Relaxed structures from a DFT study of the reaction O-H* + Ni(dmamp)2 → O-Ni(dmamp)* + Hdmamp (first ligand exchange; dmamp = 1-dimethylamino-2-methyl-2-propoxo) on α-cristobalite SiO2(101) with 4.9 single silanols per nm²

They can include metastable forms and reference structures, such as a clean host or a free molecule. Learned potentials proposed many of the starting structures, and made any amorphous part.

A slab (C6H29NNiO65Si32, net moment 2 μB), relaxed in r2SCAN+rVV10 with the first 40 atoms held:
134
Lattice="12.8567 0 0 -2.0524 12.6918 0 0 0 27.5" pbc="T T F"
H 7.08 2.814 6
H 3.353 5.987 6
H -0.375 9.16 6
H 8.755 12.333 6
H 1.73 0.184 6.474
H 10.859 3.357 6.474
H 7.132 6.53 6.474
H 3.405 9.703 6.474
O 5.86 1.102 7.332
O 2.133 4.275 7.332
O 11.262 7.448 7.332
O 7.535 10.621 7.332
Si 6.589 2.542 7.355
Si 2.862 5.715 7.355
Si -0.866 8.888 7.355
Si 8.264 12.061 7.355
Si 2.254 0.294 7.843
O 9.266 0.518 7.774
Si 11.383 3.467 7.843
O 5.539 3.691 7.774
Si 7.656 6.64 7.843
O 1.812 6.864 7.774
Si 3.929 9.813 7.843
O 10.942 10.037 7.774
O 0 2.816 7.898
O 9.129 5.989 7.898
O 5.402 9.162 7.898
O 1.675 12.335 7.898
Si 5.232 0.017 8.345
O 2.383 1.84 8.29
Si 1.505 3.19 8.345
O 11.512 5.013 8.29
Si 10.634 6.363 8.345
O 7.785 8.186 8.29
Si 6.907 9.536 8.345
O 4.058 11.358 8.29
O 7.806 2.577 8.414
O 4.078 5.75 8.414
O 0.351 8.923 8.414
O 9.48 12.096 8.414
Si 9.102 1.718 8.848
Si 5.381 4.895 8.847
O 10.408 2.67 8.866
O 6.681 5.85 8.864
Si 1.648 8.064 8.86
O 2.954 9.016 8.863
Si 10.775 11.241 8.857
O -0.772 12.187 8.865
O 5.252 0.626 9.844
O 1.561 3.803 9.835
O 10.681 7.002 9.824
O 6.94 10.174 9.824
O 8.862 1.147 10.336
O 5.211 4.323 10.348
O 1.453 7.489 10.359
O 10.521 10.722 10.365
O 0.157 2.063 11.222
O 9.267 5.285 11.208
O 5.497 8.487 11.219
Si 4.644 0.333 11.31
Si 0.898 3.499 11.269
Si 10.035 6.711 11.266
Si 6.288 9.9 11.268
O 1.815 11.611 11.289
O -0.148 4.682 11.601
O 9.002 7.895 11.628
O 5.271 11.096 11.633
O 3.624 1.539 11.694
Si 9.417 1.315 11.845
Si 5.721 4.536 11.868
Si 1.929 7.658 11.902
Si 11.061 10.845 11.887
O 10.884 0.662 11.951
O -0.33 10.196 11.963
O 7.187 3.915 12.111
O 3.42 7.061 12.101
O 9.564 2.874 12.254
O 5.818 6.095 12.27
O 5.817 0.376 12.423
Si 12.387 1.083 12.366
O 2.061 3.531 12.404
Si 8.742 4.258 12.352
O 11.196 6.7 12.392
Si 4.956 7.46 12.356
O 2.008 9.2 12.351
O 7.455 9.891 12.385
Si 1.182 10.597 12.412
O -1.673 12.386 12.402
Si 3.424 2.74 12.749
Si -0.357 5.807 12.748
O 8.402 0.549 12.84
O 4.675 3.747 12.817
O 0.92 6.793 12.836
Si 8.77 9.031 12.759
O 10.042 10.024 12.848
Si 5.097 12.221 12.789
O 12.436 1.884 13.768
O 8.965 4.953 13.813
O 5.135 8.161 13.82
O 1.265 11.25 13.856
H -0.518 4.087 14.149
H 9.876 4.926 14.142
H 6.043 8.215 14.147
O 3.26 2.065 14.245
O -0.691 5.041 14.15
O 8.427 8.312 14.182
H 4.71 10.592 14.244
O 4.963 11.522 14.247
H 8.714 7.397 14.28
H 0.174 1.539 14.513
Ni 2.717 0.082 14.652
H 2.45 2.266 14.78
O 1.31 1.145 15.456
H 3.441 12.608 15.836
H 4.831 1.531 16.151
H 2.128 10.669 16.194
H -1.255 11.424 16.283
C 4.869 0.504 16.509
N 1.455 12.626 16.523
H 10.158 12.37 16.598
C 1.168 0.807 16.825
C 1.546 11.212 16.935
C -1.675 12.195 16.932
H 0.556 10.769 16.991
H 12.284 2.036 17.111
C 2.597 0.719 17.398
H 2.99 1.738 17.432
H 0.953 2.874 17.428
H 5.303 0.481 17.516
C 0.423 1.926 17.543
H 2.028 11.141 17.917
H -1.705 11.817 17.957
H 2.61 0.316 18.417
H 0.313 1.713 18.608

A slab (C6H29NNiO65Si32, net moment 2 μB), relaxed in r2SCAN+rVV10 with the first 40 atoms held:
134
Lattice="12.8567 0 0 -2.0524 12.6918 0 0 0 27.5" pbc="T T F"
H 7.08 2.814 6
H 3.353 5.987 6
H -0.375 9.16 6
H 8.755 12.333 6
H 1.73 0.184 6.474
H 10.859 3.357 6.474
H 7.132 6.53 6.474
H 3.405 9.703 6.474
O 5.86 1.102 7.332
O 2.133 4.275 7.332
O 11.262 7.448 7.332
O 7.535 10.621 7.332
Si 6.589 2.542 7.355
Si 2.862 5.715 7.355
Si -0.866 8.888 7.355
Si 8.264 12.061 7.355
Si 2.254 0.294 7.843
O 9.266 0.518 7.774
Si 11.383 3.467 7.843
O 5.539 3.691 7.774
Si 7.656 6.64 7.843
O 1.812 6.864 7.774
Si 3.929 9.813 7.843
O 10.942 10.037 7.774
O 0 2.816 7.898
O 9.129 5.989 7.898
O 5.402 9.162 7.898
O 1.675 12.335 7.898
Si 5.232 0.017 8.345
O 2.383 1.84 8.29
Si 1.505 3.19 8.345
O 11.512 5.013 8.29
Si 10.634 6.363 8.345
O 7.785 8.186 8.29
Si 6.907 9.536 8.345
O 4.058 11.358 8.29
O 7.806 2.577 8.414
O 4.078 5.75 8.414
O 0.351 8.923 8.414
O 9.48 12.096 8.414
Si 5.379 4.895 8.847
Si 9.1 1.715 8.855
O 10.407 2.668 8.866
O 6.681 5.849 8.865
Si 1.647 8.064 8.854
O 2.954 9.015 8.864
Si 10.782 11.242 8.856
O -0.772 12.196 8.863
O 5.24 0.678 9.814
O 1.561 3.813 9.831
O 10.647 6.987 9.835
O 6.948 10.162 9.829
O 8.861 1.132 10.344
O 5.191 4.325 10.347
O 1.43 7.491 10.349
O 10.609 10.709 10.372
O 0.098 2.124 11.208
O 1.851 11.623 11.242
Si 4.63 0.373 11.269
Si 0.877 3.537 11.26
O 9.264 5.31 11.302
Si 10.029 6.739 11.304
O 5.496 8.508 11.27
Si 6.309 9.911 11.282
O -0.137 4.742 11.591
O 5.288 11.118 11.614
O 3.576 1.538 11.674
O 9.019 7.944 11.67
Si 9.408 1.296 11.86
Si 5.708 4.521 11.867
Si 1.951 7.652 11.874
Si -1.734 10.892 11.9
O 10.882 0.655 11.973
O 3.429 7.018 12.019
O 7.167 3.879 12.079
O -0.26 10.274 12.098
O 5.828 0.457 12.347
O 9.538 2.856 12.259
O 5.811 6.074 12.291
O 2.082 9.201 12.307
Si 12.384 1.115 12.354
O 2.036 3.54 12.403
Si 8.71 4.239 12.39
O 11.217 6.745 12.402
Si 4.951 7.438 12.361
O 7.472 9.911 12.4
Si 1.296 10.617 12.41
O -1.628 12.45 12.352
Si 3.394 2.74 12.732
O 4.657 3.725 12.811
Si -0.34 5.851 12.758
O 0.941 6.836 12.844
Si 8.819 9.097 12.8
O 10.082 10.102 12.849
Si 5.055 12.245 12.753
O 8.411 0.501 12.868
O 12.467 1.892 13.768
O 1.591 11.287 13.836
O 8.828 4.848 13.889
O 5.162 8.03 13.861
H 4.984 8.964 14.019
H -0.516 4.121 14.148
O 3.217 2.048 14.228
O -0.633 5.082 14.162
H 9.71 5.07 14.208
H 3.717 11.372 14.214
O 4.68 11.513 14.167
O 8.679 8.471 14.285
H 7.917 7.908 14.444
H 0.179 1.468 14.489
Ni 2.831 0.042 14.652
H 2.396 2.245 14.732
O 1.302 0.931 15.405
H 5.577 0.238 16.032
H -0.979 11.109 16.08
H 4.663 1.731 16.313
H 2.485 10.804 16.274
H 10.3 11.833 16.316
N 1.509 12.644 16.565
C 1.112 0.497 16.737
C 4.822 0.713 16.66
C -1.546 11.784 16.725
H 0.852 10.667 16.93
H 12.059 1.463 16.954
C 1.77 11.247 16.963
C 2.498 0.572 17.407
H 0.574 2.477 17.424
C 0.173 1.462 17.452
H 2.746 1.63 17.508
H 5.182 0.729 17.696
H -1.597 11.352 17.727
H 2.176 11.22 17.981
H 2.504 0.122 18.407
H 0.022 1.172 18.495
